Compound	Space group	Method	Field gradient Vzz (La) [×10²¹ V/m²]	Field gradient's asymmetry (La)	Quadrupole coupling size (La) [MHz]	Highest NQR line (La) [MHz]	Field gradient Vzz (Gd) [×10²¹ V/m²]	Field gradient's asymmetry (Gd)
LaGdZn2As2O2	P4mm	DFT (r2SCAN)	6.92	0.00	34.5	7.38	18.6	0.00